Calculated properties

Within DD-r2SCAN, carbon-site selenium in 4H-SiC (lowest-energy configuration for each charge state) (remark: not checked against measurements) is found to have an Ω<sub>rel</sub> at q = 0 of 14.8 Å3, a biaxial strain coefficient of the formation energy, (001) plane, tensile strain positive, charge state q = 0 of -416 meV/%, a strain sensitivity of the defect formation energy under [100] uniaxial tensile stress, signed minimum over orientations (q = 0) of -179 meV/% and a rate of change of the formation energy with uniaxial-stress tensile strain along [100], q = 0, highest value over orientations of -139 meV/%.

Within r2SCAN meta-GGA, the silicon-oxygen pair (Si<sub>Hf</sub>–O<sub>i</sub>) in polar orthorhombic HfO<sub>2</sub> [No. 29] (lowest-energy configuration for each charge state) (remark: not checked against measurements) is found to have a trace of the relaxation volume tensor for q = +1, E<sub>F</sub> at the VBM of 4.7 Å3 and a relaxation volume in charge state +1 with the Fermi level at the conduction band minimum of 6.5 Å3.

Within r2SCAN meta-GGA, the indium-cobalt pair (In<sub>Si</sub>–Co<sub>i</sub>) in Si (lowest-energy configuration for each charge state) is found to have an Ω<sub>rel</sub> at q = 0 of 12.9 Å3, a biaxial strain coefficient of the formation energy, (001) plane, tensile strain positive, charge state q = 0 of -99 meV/%, a strain sensitivity of the defect formation energy under [110] uniaxial tensile stress, signed minimum over orientations (q = 0) of -61 meV/% and a rate of change of the formation energy with uniaxial-stress tensile strain along [110], q = 0, highest value over orientations of -32 meV/%.

Within DD-r2SCAN, Ta on Ga's site in beta-Ga2O3 [C2/m] (in its lowest form at each charge) (remark: not checked against measurements) is found to have a trace of the relaxation volume tensor for q = +1, E<sub>F</sub> at the VBM of 6.6 Å3 and a relaxation volume in charge state +1 with the Fermi level at the conduction band minimum of 13.8 Å3.

Within r2SCAN meta-GGA, sodium at an interstitial site in α-Al<sub>2</sub>O<sub>3</sub> [No. 167] (ground-state configuration along the migration path) (remark: not checked against measurements) is found to have a trace of the relaxation volume tensor for q = +1, E<sub>F</sub> at the VBM of 10.1 Å3 and a relaxation volume in charge state +1 with the Fermi level at the conduction band minimum of 18.1 Å3.

Within HSEsol, the fluorine-nitrogen pair (F<sub>O</sub>–N<sub>O</sub>) in monoclinic ZrO<sub>2</sub> [No. 14] (lowest-energy configuration for each charge state) (remark: not checked against measurements) is found to have a trace of the relaxation volume tensor for q = -1, E<sub>F</sub> at the VBM of 6.3 Å3 and a relaxation volume in charge state -1 with the Fermi level at the conduction band minimum of 5.2 Å3.

Within HSE06 hybrid DFT, the carbon-vacancy pair (C<sub>Si</sub>–V<sub>N</sub>) in β-Si<sub>3</sub>N<sub>4</sub> (lowest-energy configuration for each charge state) (remark: not checked against measurements) is found to have a trace of the relaxation volume tensor for q = +3, E<sub>F</sub> at the VBM of -1.8 Å3, a relaxation volume in charge state +3 with the Fermi level at the conduction band minimum of 4.9 Å3, a slope of defect formation energy vs. (001) biaxial tensile strain, charge state +3, Fermi level at VBM of -190 meV/%, a strain sensitivity of the defect formation energy under [100] uniaxial tensile stress, signed minimum over orientations (q = +3, Fermi level at VBM) of -99 meV/% and a strain coefficient of the formation energy (tension positive) for uniaxial loading along [100] with free lateral relaxation, most positive over orientations, charge +3, Fermi level at E<sub>V</sub> of 26 meV/%.

Within r2SCAN meta-GGA, an aluminum–nitrogen divacancy (V<sub>Al</sub>–V<sub>N</sub>) in AlN (lowest-energy configuration for each charge state) (remark: not checked against measurements) is found to have an Ω<sub>rel</sub> at q = 0 of 8.1 Å3, a biaxial strain coefficient of the formation energy, (001) plane, tensile strain positive, charge state q = 0 of -214 meV/%, a strain sensitivity of the defect formation energy under [100] uniaxial tensile stress, signed minimum over orientations (q = 0) of -95 meV/% and a rate of change of the formation energy with uniaxial-stress tensile strain along [100], q = 0, highest value over orientations of -67 meV/%.